Ta4MnS8 in P6_3/mmc, V_{Ta}⁰ (site 2 of 2), 26-atom cell by optB86b-vdW (remark: doubtful) -> density of states within about 0.4 eV of the Fermi level 0.422 states/eV per atom, spin polarisation near the Fermi level 22.31 %
Ag3Sb in Pmmn, under +1% of biaxial strain in the (010) plane by GGA-PBE -> density of states within about 0.4 eV of the Fermi level 0.263 states/eV per atom
tetrataenite (NiFe), Ni_{Fe}⁰, 32-atom cell by GGA-PBEsol -> density of states within about 0.4 eV of the Fermi level 0.816 states/eV per atom, spin polarisation near the Fermi level -32.65 %, net spin moment of the cell 49.35 μB, largest spin moment on one atom 2.637 μB
SnWTe4 in P-6m2, Sb_{Te} (next to 3 W), 25% Sb by rev-vdW-DF2 -> density of states within about 0.4 eV of the Fermi level 0.733 states/eV per atom
Hf3ZrC4 in R-3m by PW91 -> density of states within about 0.4 eV of the Fermi level 0.152 states/eV per atom
AuSb2 in Pa-3, Ga substituting for Au, 1 in 8 by r²SCAN -> density of states within about 0.4 eV of the Fermi level 0.359 states/eV per atom
FePd in R-3m by GGA-PBEsol -> density of states within about 0.4 eV of the Fermi level 0.922 states/eV per atom, spin polarisation near the Fermi level -62.20 %, largest spin moment on one atom 2.832 μB [expt.: FePd (CuAuI type, P4/mmm): ordered moment 2.85 μB (for Fe)]
HfTi5C3N3 in Pm by GGA-PBEsol -> density of states within about 0.4 eV of the Fermi level 0.313 states/eV per atom
TiTaCo6 in P4/mmm by GGA-PBE -> density of states within about 0.4 eV of the Fermi level 1.152 states/eV per atom
C16 Zr2Fe, Zr_{i}⁰, 24-atom cell by GGA-PBEsol -> density of states within about 0.4 eV of the Fermi level 1.093 states/eV per atom
TaNb2Si9C12 in P31m by GGA-PBE -> density of states within about 0.4 eV of the Fermi level 0.304 states/eV per atom, energy of mixing from TaSi3C4 and NbSi3C4 in the P3m1 structure 0.283 meV/atom
YAuPb in F-43m, Au_{Y}⁰, 24-atom cell by GGA-PBEsol -> density of states within about 0.4 eV of the Fermi level 0.296 states/eV per atom
PtPdSi2 in Pmn2_1, Zn_{Pt}, 25% Zn by GGA-PBEsol -> density of states within about 0.4 eV of the Fermi level 0.291 states/eV per atom
Hf3ZrC2N2 in Pmm2, O_{N} (next to 6 Hf), 25% O by r²SCAN -> density of states within about 0.4 eV of the Fermi level 0.209 states/eV per atom
LaCu2Si2 in I4/mmm, Pd substituting for Cu, 25% Pd by r²SCAN (remark: doubtful: the k-mesh, or the interpolation on it, may be too coarse) -> density of states within about 0.4 eV of the Fermi level 0.333 states/eV per atom
SnSi2CGe2 in P1 by RPBE -> density of states within about 0.4 eV of the Fermi level 0.159 states/eV per atom